Formula & Case & Theory & Remark & Single-atom removal energy, referenced to an isolated adatom on the surface [eV] \\
\hline
Rh_6 on the (101) surface of α-cristobalite SiO2 bearing 4.9 F atoms per nm² & lowest form found, unreacted with the surface & r2SCAN+rVV10 & this method missed its lab check; an atom lies within the surface; rests on an intact structure that is metastable against reacting with the surface & 3.13 \\